bare Si0.5Ge0.5(100), with buckled dimers (p(2×2)), etch step F2(g) → F (on 1 Ge) + F (on 1 Si) (F2 breaking its F-F bond), 1.22 nm² cell | HSE06-D3(BJ)//r2SCAN+rVV10 (remark: not checked against measurements; one random arrangement of the alloy) | product energy minus the sum of the isolated reactant energies -8.11 eV